amorphous InGaZnO_x (In/Ga/Zn molar ratio 2/2/1), In atom (bonded to 5 O; 2.90 Å from the defect) at interstitial H (charge -1; as a hydroxyl; nearest metals In at 2.5 Å, In at 2.7 Å, Ga at 2.8 Å, In at 2.8 Å and In at 2.9 Å) by r²SCAN (remark: not checked against measurements; a learned potential made the glass; metals trap two of the electrons, and in HSE06 such forms are almost never as stable as charge +1; without the cell's charged background, about 0.2 eV higher per unit of positive charge; with the core hole its sign may differ) => initial-state In 1s core-level binding energy shift relative to the In average in the defect-free film -0.13 eV, defect-induced initial-state shift in the In 1s binding energy of the same atom -0.07 eV
CH2CHCCH/Cu(111) adsorption system by r2SCAN+rVV10//rev-vdW-DF2 (remark: the same calculation in rev-vdW-DF2 missed its lab check) => adsorption energy (negative values indicate binding) -1.89 eV, reaction energy of formation from gaseous CH4 and gaseous H2 5.74 eV
the aqueous cleavage of the In-As bond of In(OH)2(H2O)-AsH2 (a cluster model of InAs) by acetic acid, 3 further explicit waters, etchant at 1 mol/L, a path on which the metal first binds the new group by LC-ωPBE-D3(BJ)/SMD//B3LYP-D4 (remark: this method missed its lab check; includes the metal's uptake of water; the metal may hold too few waters) => complexation free energy at 25 °C (reactant complex minus separated reactants) -14.9 kJ/mol, ΔG‡(TS1) vs. separated reactants (In–O formation, 25 °C) -1.8 kJ/mol, ΔG(INT1) at 25 °C relative to separated reactants (scissile bond intact, incoming non-water ligand coordinated to the metal) -31.0 kJ/mol, ΔG‡ of TS2 (In–O bond making with H transfer, 25 °C) measured from the separated reactants 43.6 kJ/mol, G_rel of intermediate 2 after coordination of a new non-water ligand to the metal and before bond cleavage (25 °C, reference: separated reactants) -5.6 kJ/mol, G_rel of the 3rd TS (In-O bond-breaking step, T = 25 °C, zero at isolated reactants) 22.8 kJ/mol
S occupying Al sites at the coincidence-lattice interface of RuAl(110) against Si-terminated SiC(111) of the 3C polytype, 1.64 nm² of interface per solute atom, surface cell ratio 13:20, relative rotation 16.1°, residual SiC strain 0.8% / -1.3% by r²SCAN (remark: not checked against measurements; an idealized interface, with no sites tried inside the SiC; the host has moments that may be an artifact) => segregation energy at the most stable site, relative to a substitutional site in bulk RuAl (negative = favorable segregation) -1.07 eV
gas-phase DEA channel InCl2(OCH2CF3) + e⁻ → InCl2 + OCH2CF3⁻ by ωB97M-V//ωB97X-D3(BJ) (remark: not checked against measurements) => thermochemical threshold E_th(0 K) 0.68 eV
bare α-Al2O3(0001), ordered monolayer of the alcohol C8H18O (R-OH → RO* + H*, R = octyl, H* on a surface anion), 5.11 molecules per nm², 1 per cell by r2SCAN+rVV10 on rev-vdW-DF2 geometries (remark: this kind of calculation missed its lab check; such changes were mostly too negative) => coating-induced vacuum level shift without band bending 1.31 eV
beta-Si3N4, interstitial O atom paired with a P substitutional on Si, 0 charge state, S = 1/2, symmetry close to Cs by DD-PBE0 on HSE06 geometries => total spin-up minus spin-down population of the N atoms 0.98 electrons, total spin-up minus spin-down population of the O atoms 0.00 electrons, total spin-up minus spin-down population of the P atoms 0.00 electrons, total spin-up minus spin-down population of the Si atoms 0.02 electrons
GaBr2(C2H4) + Br⁺ + 2e⁻ channel in the electron ionization of gas-phase GaBr3(C2H4) by CCSD(T)//ωB97X-D3(BJ) (remark: not checked against measurements) => thermochemical threshold E_th(0 K) 15.19 eV
clean (0001) surface of cobalt, F atom (in F5Mo; bonded to Mo, and to Co of the surface; one of 2 alike) of the adsorbed product of the step MoF6 → MoF5* + F*, adsorption density 1.19 nm⁻² by r2SCAN ΔSCF on r2SCAN+rVV10 geometries (remark: its lab check passed, but had no case like this; the product may have lower forms) => F 1s binding energy (referenced to the Fermi level, calibrated to one measured line) 683.90 eV
*NbI4 → *NbI3 + *I on NbSi2(10-12) (Si-terminated) by RPBE//rev-vdW-DF2 (remark: this method puts whole depositions too far uphill; the surface itself rearranges) => ΔE_rxn (species adsorbed separately) -0.63 eV
gas-phase reaction Hf(MeCp)2(CH3)2 + SiH3NHSiH3 → Hf(N(SiH3)2)(MeCp)(CH3)2 + MeCpH, second reactant: a molecular model of an imide bridge; surface modeled: silicon nitride; MeCpH: 1-methylcyclopentadiene by PBE0-D3(BJ)//ωB97X-D3(BJ) (remark: not checked against measurements) => enthalpy barrier at 298 K with respect to the free reactants on the singlet potential energy surface 113.2 kJ/mol
fluorinated β-Ga2O3(010) with 11.6 F/nm², reaction Ga(Me2amd)* + 2 F* → Ga vacancy + GaF2(Me2amd)(g) (Me2amd = N,N'-dimethylacetamidinate) at a top Ga atom (originally bonded to 3 F and 2 O), simulation cell with a 1.37 nm² cross-section parallel to the surface by HSE06-D3(BJ)//r2SCAN+rVV10 (remark: not checked against measurements; the surface is metastable, as it has a lower form) => ΔE_des of the etch product 5.02 eV
Si3N4 on Si(111), Si atom (bonded to 4 Si at 2.31 to 2.39 Å; 1.4 Å into the Si from the interface) in a stack by HSE (remark: one small model of the interface) => q_Si (IAO, ground state) -0.10 e
the gas-phase dissociative ionization e⁻ + V(OH) → V⁺ + OH + 2 e⁻ by PBE0-D3(BJ)//ωB97X-D3(BJ) (remark: not checked against measurements) => thermochemical threshold E_th(0 K) 11.08 eV
bare RuAl (110) substrate, C atom (in C12H13Ru; bonded to H, 2 C and Ru; one of 5 alike) of reacted (benzene)(1,3-cyclohexadiene)ruthenium (split into C12H13Ru (on Al and Ru) and H (on Ru)), adsorption density 1.00 nm⁻² by PBEsol ΔSCF on r2SCAN+rVV10 geometries (remark: its lab check passed, but had no case like this; other products may be lower) => C 1s binding energy (referenced to the Fermi level, calibrated to one measured line) 284.33 eV
HfO2:Dy (Pca2₁, 18.8% cation-site substitution, 4.69% of O sites vacant for charge balance), unstressed, disorder represented by a single Hf26Dy6O61 quasirandom cell by GGA-PBEsol (remark: not checked against measurements; the polar phase is strongly distorted) => a-axis lattice parameter 5.206 angstrom, unit-cell edge b 5.097 angstrom, cell length c 5.120 angstrom
gas-phase dissociative ionization e⁻ + Ru(EtCp)Et → RuEt + EtCp⁺ + 2 e⁻ by B2GP-PLYP-D3(BJ)//ωB97X-D3(BJ) (remark: not checked against measurements; a species has a lower, rearranged form; a ground state's spin is unsure) => thermochemical threshold E_th(0 K) 12.41 eV
H-precovered Si(001)-(2×1), reaction site excepted, with one Ge atom in the subsurface directly under the site, reaction Si2H6(g) → SiH3* + SiH3* (dissociative adsorption) at the two atoms of one dimer (bare Si and bare Si), cell cross-section 2.36 nm² parallel to the surface by RPBE//r2SCAN+rVV10 (remark: not checked against measurements) => adsorption energy before reaction (negative if bound) 0.15 eV, reaction energy with the separated reactants as the zero of energy, to the product -1.88 eV
reaction Mo(CH3NCH2)(N(CH3)2)* → Mo(N(CH3)2)* + CH3NCH2* on Mo(321) by rev-vdW-DF2 (remark: this method puts whole depositions too far uphill) => ΔE_rxn (species adsorbed separately) 0.14 eV
substitution of H2O in [TiCl2(H2O)4]²⁺ by Cl⁻ to give [TiCl3(H2O)3]⁺ in water by PBE0-D3(BJ)/SMD//B3LYP-D4 with 12 explicit outer waters (remark: the same calculation in ωB97M-V/SMD missed its lab check; the method's mean absolute error on like measurements is 2.2 log units) => log10 K_assoc at T = 25 °C 1.5
fluorinated hexagonal wurtzite (P6_3mc) ZnO(10-10) with 11.9 F/nm², top Zn atom (originally bonded to 4 F and 1 O) carrying 1 tfac (the surface has 1 F fewer; tfac = trifluoroacetylacetonate), simulation cell with a 1.34 nm² cross-section parallel to the surface by r2SCAN+rVV10 (remark: the surface is metastable, as it has a lower form) => Bader net atomic charge (NAC) of Zn 1.42 e, sum of the Bader charges of the ligands -0.64 e, outward atomic displacement of Zn -0.29 angstrom, d_min(Zn–surface) 1.92 angstrom, number of unbroken bonds between the Zn atom and the surface 3
a Si dangling bond (backed by three Si) near the interface of SiO2 on Si0.75Ge0.25(001) strained to Si, 0.8 Å into the Si0.75Ge0.25 from interface 2, total charge +1, reaction: Si-H + H on an anion → bare Si + H2 by r²SCAN (remark: one path at one site in one model; the H2 is bound to the site; the reactants have a lower arrangement; the same calculation in HSE06 missed its lab check) => E(initial) − E(neutral DB) − E(H2, gas) − E(hole at Si0.75Ge0.25 VBM) 0.67 eV
SiBr4 adsorbed on Si/Ti-terminated C54-TiSi2(131) (axes a < b < c) by rev-vdW-DF2 (remark: this method missed its lab check; a pose with a barely broken bond is lower; some starts fell apart, so it may be short-lived) => adsorption energy (negative values indicate binding) -0.97 eV, formation energy referenced to gas-phase HBr, SiH4 and H2 -3.96 eV
GaAs [F-43m, No. 216], (111) biaxial tension, equal in-plane strains, zero out-of-plane normal stress by HSE06 on r2SCAN geometries (remark: not checked against measurements) => theoretical biaxial strength estimated at the peak-stress strain from r2SCAN 13.0 GPa